Calculated properties

We ran TASK on r²SCAN geometries on AlSb (F-43m) with C on 1.56% of the Al sites (2.7×10²⁰ cm⁻³) (periodic array of neutral dopants, at the undoped r2SCAN+rVV10 lattice, no spin-orbit coupling) (remark: not checked against measurements) and found that its C share of the CB edge is 6.4 % and its conduction band edge spin splitting (minority minus majority) is 0.054 eV.